Calculations on a Si vacancy with added H near the interface of pseudomorphic Si0.75Ge0.25 on Si(001) (3.4 Å into the Si0.75Ge0.25 from interface 1) with DFT-r2SCAN (remark: one site in one model; not checked against measurements) yield a binding energy (positive if bound) relative to interstitial H 8.3 Å into the Si₀.₇₅Ge₀.₂₅, Fermi level at mid-gap of Si₀.₇₅Ge₀.₂₅ of 1.98 eV and an E_bind(H) w.r.t. H_i 8.3 Å into Si₀.₇₅Ge₀.₂₅, positive if bound, E_F at CBM(Si₀.₇₅Ge₀.₂₅) of 1.41 eV.